Simulation summary

DFT-LDA predicts that C1 N4 Ti5 (space group C2/m) (+1.5% shear strain between [001] and [010]) has a mean density of states in a window of roughly ±0.2 eV centred on E$_F$ of 0.334 states/eV per atom, a total energy per atom referenced to zero strain of 1.563 meV/atom and a shear stress τ of 3.645 GPa.
DFT (PBEsol) gives copper zinc tin sulfide (space group I-4) (+1.5% uniaxial strain along [001]) a lattice parameter a of 5.351 Å, a length of lattice vector c of 10.93 Å, a ρ of 4.663 g/cm^3, a mean nearest-neighbour (NN) spacing of 2.309 Å, a distance from sulfur to the closest atom in its first coordination shell of 2.282 Å and a longest S–neighbour distance in the first coordination sphere of 2.444 Å. In experiments on unstrained Cu2ZnSnS4 (kesterite, I-4), a = 5.427, c = 10.848 Å (X-ray diffraction). In experiments on unstrained Cu2ZnSnS4 (tetragonal, I-4), the density is 4.49 g/cm³ (directly measured density).